DFT results

Formula & Symmetry & Case & Functional & Defect formation energy [eV] \\
\hline
rhombohedral copper indium hafnium oxide CuInHf2O6 & R3 & neutral indium antisite on the hafnium site (site 1 of 2), 40-atom cell, from the pure elements & rVV10 & 5.7 \\